Computed values

| compound | space group | system | theory | calculated widest DOS gap near the Fermi level E_F [eV] | calculated energy of the lowest unoccupied state relative to the highest occupied state [eV] |
|---|---|---|---|---|---|
| orthorhombic gold oxide (Au2O3) | Fdd2 | neutral oxygen vacancy (3-fold site), 30-atom host supercell | HSE06@PBE | 1.469 | 1.469 |
| rhombohedral BiFeO3 | R3c | phosphorus atom occupying an oxygen lattice site, sublattice concentration 1/18 | r2SCAN+rVV10 | 0.227 | 0.000 |
| monoclinic ordered Hf0.5Zr0.5O2 | P2_1/m | yttrium atom occupying a hafnium lattice site, sublattice concentration 1/4 | DFT (PBE) | 4.320 | 0.000 |
| W3MoO12 | P4 | F substituting for O (site 4 of 6), 4.17% F | DFT (PBE) | 0.359 | 0.000 |